{"compound": "K2TeBr4I2", "space_group": "I4/m", "method": "r2SCAN-L", "computed direct gap E_g,dir [eV]": 2.284}
{"compound": "BaSrAuAs", "space_group": "F-43m", "system": "in the unit cell of BaSrAuSb", "method": "HSE06", "computed direct gap E_g,dir [eV]": 1.342}
{"compound": "Ba5Sb2OSe", "space_group": "P4/mmm", "method": "TASK", "computed direct gap E_g,dir [eV]": 1.758}
{"compound": "GaAlIn2Sb4", "space_group": "Cm", "method": "HISS+SOC", "computed direct gap E_g,dir [eV]": 0.821, "harmonic mean of the directional hole effective masses [m₀]": 0.107}
{"compound": "LiInP", "space_group": "P-3m1", "method": "HSE06", "computed direct gap E_g,dir [eV]": 1.304, "harmonic mean of the directional hole effective masses [m₀]": 0.224}
{"compound": "Rb2NaAuO", "space_group": "P4/mmm", "system": "in the unit cell of K2NaAuO", "method": "PBEsol+D3", "remark": "doubtful: the gap is so narrow that the bands may be crossed or inverted", "computed direct gap E_g,dir [eV]": 0.196}
{"compound": "HfPd2O6", "space_group": "P-31m", "method": "HSE06", "computed direct gap E_g,dir [eV]": 2.687}
{"compound": "YScO3", "space_group": "P21/m", "system": "on the lattice of LaScO3", "method": "HSE06", "computed direct gap E_g,dir [eV]": 4.943}
{"compound": "SnIn4S7", "space_group": "P-3m1", "method": "HSE06", "computed direct gap E_g,dir [eV]": 1.691}
{"compound": "Cd6S3SeTe2", "space_group": "P3m1", "method": "r2SCAN+rVV10", "computed direct gap E_g,dir [eV]": 0.288}
{"compound": "Cs2PtCl2Br2", "space_group": "Pmm2", "method": "LDA", "computed direct gap E_g,dir [eV]": 1.708}
{"compound": "ZrPtGe", "space_group": "F-43m", "system": "external pressure of 1.5 GPa", "method": "PBEsol", "computed direct gap E_g,dir [eV]": 1.881}
{"compound": "Mg6TiO8", "space_group": "Fm-3m", "system": "under uniaxial strain of +0.75% in the [001] direction", "method": "DSH", "computed direct gap E_g,dir [eV]": 7.753}
{"compound": "Cs3AuC4N4", "space_group": "R3c", "method": "evGW@r2SCAN", "computed direct gap E_g,dir [eV]": 7.051}
{"compound": "SnPt3S8", "space_group": "P-3m1", "method": "HSE06+D3(BJ)", "computed direct gap E_g,dir [eV]": 1.709, "harmonic mean of the directional hole effective masses [m₀]": 1.168}
{"compound": "MgSrNF", "space_group": "R3m", "method": "GLLB-SC", "computed direct gap E_g,dir [eV]": 3.757}